DFT results

We ran a collision-limit estimate on CCSD(T)//PBE0-D3(BJ) on the gas-phase reaction BiCl2(OH) → BiCl2 + OH (remark: not checked against measurements) and found that its log10(k∞,max/s⁻¹) at 200 °C is -15.9, its log10(k∞,max/s⁻¹) at 300 °C is -10.1 and its log10(k∞,max/s⁻¹) at 400 °C is -6.0.

When the gas-phase reaction BCl2(OSiH3) → BCl2 + OSiH3 is calculated with a collision-limit estimate on CCSD(T)//PBE0-D3(BJ) (remark: not checked against measurements), the log10(k∞,max/s⁻¹) at 200 °C is -50.0, the log10(k∞,max/s⁻¹) at 300 °C is -38.0 and the log10(k∞,max/s⁻¹) at 400 °C is -29.5.